DFT results

Compound  Symmetry  Functional  Result
CsCuZnSe₂  Cmme, #67  r2SCAN+rVV10  energy above hull 37 meV/atom; cohesive energy 3.25 eV/atom; density 5.22 g/cm³
MgIn6Sn5  Cmmm  r2SCAN  field gradient Vzz (Mg) 0.38 ×10²¹ V/m²; field gradient's asymmetry (Mg) 0.27; quadrupole coupling size (Mg) 1.81 MHz; highest NQR line (Mg) 0.534 MHz
Rb₂USb₂S₆  C2/m, #12  r2SCAN+rVV10  volume 29.6 Å³/atom
Tl₄PaU₃O₁₂  Im-3m, #229  r2SCAN+U  theoretical band gap with spin-orbit coupling 1.91 eV
Ca₂ScPt₇As₃  I-4m2, #119  r2SCAN  permittivity at 633 nm (ε1) -2.3; permittivity at 633 nm (ε2) 22
CaPd₄GaSn₂  R-3m, #166  r2SCAN  wavelength (dip in reflectance) 400 nm; reflectance (dip in reflectance) 37 %
Bi₃AlS₆  Cmc2₁, #36  r2SCAN+rVV10  field gradient Vzz (Al) -1.24 ×10²¹ V/m²; field gradient's asymmetry (Al) 0.04; quadrupole coupling size (Al) 4.40 MHz; highest NQR line (Al) 1.32 MHz
RbNaZn₂Br₆  C2/c, #15  r2SCAN + spin-orbit coupling  valence spin splitting 0.00 meV; valence spin splitting coefficient α 0.00 eV Å; conduction spin splitting 0.00 meV; conduction spin splitting coefficient α 0.00 eV Å